First-principles data

Q: What does r²SCAN give for BeZnP2(111) [Pca2_1] (remark: may be polar)?
A: The surface formation energy is 0.79 J/m^2.

Task: estimate the r2SCAN+rVV10 result for Fe2HfSe4 [C2/m].
Answer: volume 22.8 Å³ per atom